Calculated properties

Ca3SeC3 (space group P-6m2) was studied in GLLB-SC, where its mh* (harmonic average over directions) equals 0.851 mₑ. Within HSE06, ZnNiBaBr6 (space group P312) (remark: doubtful) is found to have a mh* (harmonic average over directions) of 1.633 mₑ. Ga2In2Se2STe (space group Cm) was studied in r²SCAN+D3(BJ), where its mh* (harmonic average over directions) equals 0.311 mₑ, its ω_max(Γ) of the simulation cell equals 298.6 1/cm and its mixing enthalpy with respect to Cm In2Ga2Se3Te and Cm In2Ga2S3Te equals 10.33 meV per atom. BiAuNaCs (space group Ama2) was studied in r2SCAN, where its mh* (harmonic average over directions) equals 0.669 mₑ. Within rev-vdW-DF2, AgKRbSb (space group Ama2) (remark: doubtful) is found to have a mh* (harmonic average over directions) of 1.704 mₑ. Within LDA, AlZn2AgS3O (space group Cm) (remark: doubtful) is found to have a mh* (harmonic average over directions) of 0.857 mₑ. Within AM05, VAlO4 (space group P2/c) (remark: doubtful) is found to have a mh* (harmonic average over directions) of 0.998 mₑ. Within r2SCAN, Sb3AlNAs3 (space group Cm) (remark: doubtful: it relaxed to a cell whose proportions differ from the given one's by over 8%) is found to have a mh* (harmonic average over directions) of 0.545 mₑ. ZnCu2SiS2Se2 (space group Fmm2) was studied in LDA (VWN) (remark: doubtful), where its mh* (harmonic average over directions) equals 0.327 mₑ. Within PBEsol, AlYSc2N4 (space group P3m1) is found to have a mh* (harmonic average over directions) of 0.526 mₑ, a modulus of rigidity (Hill average) of 52.17 GPa, an E_VRH of 139.5 GPa, a C11 of 214.2 GPa and a C12 of 149.3 GPa. Within r2SCAN, RbBa2TaO5 (space group Immm) (remark: doubtful) is found to have a mh* (harmonic average over directions) of 3.475 mₑ. GaKMg2S4 (space group I-42m) was studied in PBEsol (remark: doubtful), where its mh* (harmonic average over directions) equals 1.118 mₑ. Within r²SCAN+D3(BJ)-ATM, HfZrSn2O8 (space group Immm) is found to have a mh* (harmonic average over directions) of 1.712 mₑ, an ω_max(Γ) of the simulation cell of 777.2 1/cm and a mixing enthalpy with respect to Cmmm HfSnO4 and Cmmm ZrSnO4 of 0.105 meV per atom. Na2YBiSe4 (space group P2/m) was studied in r2SCAN, where its mh* (harmonic average over directions) equals 0.473 mₑ. Within rVV10, Li2PbGeTe3Se (space group Cm) is found to have a mh* (harmonic average over directions) of 0.499 mₑ. Within PBEsol, Rb2AsCl5 (space group I4mm) (remark: doubtful) is found to have a mh* (harmonic average over directions) of 2.200 mₑ. Within LDA, Al2Se5 (space group I4/m) (remark: doubtful) is found to have a mh* (harmonic average over directions) of 1.047 mₑ. Within TASK, PbZnLi2O4 (space group I-42m) is found to have a mh* (harmonic average over directions) of 1.133 mₑ. YLaSe4 (space group C2/m) was studied in r2SCAN (remark: doubtful), where its mh* (harmonic average over directions) equals 0.819 mₑ. GaNa2I3 (space group Immm) was studied in TASK, where its mh* (harmonic average over directions) equals 0.636 mₑ. Within MS2, Sn2Rb2PSb (space group P3m1) (remark: doubtful: the gap is so narrow that the bands may be inverted) is found to have a mh* (harmonic average over directions) of 0.197 mₑ. Within LDA, CdHe2TiF6 (space group Fm-3m) (remark: doubtful) is found to have a mh* (harmonic average over directions) of 0.988 mₑ. Ga2In2S3Se (space group Cm) was studied in r2SCAN, where its mh* (harmonic average over directions) equals 0.377 mₑ. Within PBEsol, Cs4InF5 (space group I4) is found to have a mh* (harmonic average over directions) of 2.346 mₑ.